Computed values

Crystal  System  Functional  Remark  Frozen-atom removal energy (to take neutral HfCl3 far away with every atom frozen) [eV]
amorphous HfO2 with 6.7 OH per nm², then modified (added HCl: 5.0 per nm²)  recoil ejection of HfCl3 from the surface, HfCl3 kicked as a unit along the outward surface normal, shared ligands included, bound by 4 Hf-O and 1 Cl-Hf bonds, Hf 1.85 Å below the topmost atom, 1.19 nm² supercell, T = 0 K  PBEsol on r²SCAN geometries  not checked against measurements; a learned potential made the glass  13.79